Simulation summary

compound & symmetry & case & method & remark & result \\
\hline
wurtzite GaN & P63mc & P on N's site next to interstitial F, in its lowest form at each charge & DD-r²SCAN & not checked against measurements & minimum principal component of the elastic dipole tensor, charge state +3, Fermi level at the valence band maximum (positive for expansion) 19.7 eV; intermediate principal double-force moment of the defect (elastic dipole, positive = expansive), charge +3, Fermi level at the top of the valence band 34.0 eV; largest principal value of the elastic dipole tensor in charge state +3 with the Fermi level at the VBM (positive for lattice expansion) 47.0 eV \\
hexafluoroacetylacetone (enol) adsorbed on bare RuO2(110) & - & non-dissociative adsorption, θ = 0.85 nm⁻² & r²SCAN+rVV10 & the slab's magnetism is unchecked; the slab's magnetism is probably much exaggerated; at best metastable, as a reacted form is lower in r2SCAN+rVV10 & largest C-O bond length change upon adsorption 0.077 angstrom \\
hydroxylated monoclinic HfO2(-111) surface (2.3 terminal OH/nm², 2.3 bridging OH/nm²) & - & Hf atom (in C5H5Hf; bonded to 5 C, and to 3 O of the surface) of the adsorbed product of the step O-H* + (O)2Hf(C5H5)(NMe2)* → (O)3Hf(C5H5)* + HNMe2 (earlier: HfCp(NMe2)3 binds at O-H and loses NMe2 as HNMe2, then the grafted group loses NMe2 as HNMe2 to another O-H), coverage = 0.76/nm2 & r²SCAN+rVV10 & the product may have lower forms & length of the shortest hafnium–carbon bond 2.51 angstrom; largest bonded Hf–C distance 2.56 angstrom; minimum adsorbate–substrate bond length d(Hf–O) 1.89 angstrom; largest Hf(adsorbate)–O(surface) bond distance 2.03 angstrom; height along the surface normal, measured from the adsorbate-free slab's topmost heavy atom 0.5 angstrom \\
amorphous ZrO2 on amorphous Al2O3 & - & Zr atom (bonded to 6 O at 2.00 to 2.73 Å; 2.0 Å from the defect's centre; 0.5 Å into the amorphous ZrO2 from the interface) at an O vacancy (charge 0; 0.6 Å into the amorphous ZrO2 from the interface) in a stack & HSE06 & one small model of the interface & zirconium partial atomic charge (IAO scheme, ground state) 1.38 e \\